DFT results

Compound & Space group & Method & Volume [Å3/atom] \\
\hline
Mg3PbSe4 & Pmmm & GGA-PBEsol & 22.6 \\